First-principles data

Crystal	Symmetry	Theory	Result
Ca<sub>2</sub>FeO<sub>3</sub>Br	P4/nmm	r2SCAN+U+rVV10	exfoliation energy 18.4 meV/Å²; exfoliation energy 19 meV/atom; layer ionisation energy 6.66 eV; layer electron affinity 3.84 eV
YbOCl	R-3m	r2SCAN+rVV10	exfoliation energy 14.0 meV/Å²; exfoliation energy 28 meV/atom; layer ionisation energy 7.66 eV
PbTiO<sub>3</sub> (PTO)	C2/m	r2SCAN+rVV10	exfoliation energy 39.9 meV/Å²; exfoliation energy 106 meV/atom; exfoliation energy without relaxing the layer 50.7 meV/Å²
CuNb<sub>2</sub>Te<sub>4</sub>	P3m1	r2SCAN+rVV10	exfoliation energy 25.6 meV/Å²; exfoliation energy 45 meV/atom; exfoliation energy from a better stacking 26.8 meV/Å²; layer states at Fermi level 0.48 per eV per atom; layer step in vacuum level 0.18 eV
GdSbO2Br2	P4mm	r2SCAN+rVV10	exfoliation energy 25.3 meV/Å²; exfoliation energy 62 meV/atom; exfoliation energy without relaxing the layer 32.4 meV/Å²; layer step in vacuum level 1.51 eV
AuAsSe	Pca21	r2SCAN+rVV10	exfoliation energy 26.5 meV/Å²; exfoliation energy 153 meV/atom; layer ionisation energy 5.37 eV
Cs<sub>2</sub>Sn(NH<sub>2</sub>)<sub>6</sub>	P-3	r2SCAN+rVV10	exfoliation energy 20.1 meV/Å²; exfoliation energy 39 meV/atom; layer ionisation energy 4.07 eV; layer electron affinity 0.93 eV
Sn3S2Cl2	C2/m	r2SCAN+rVV10	exfoliation energy 23.4 meV/Å²; exfoliation energy 118 meV/atom; exfoliation energy without relaxing the layer 28.6 meV/Å²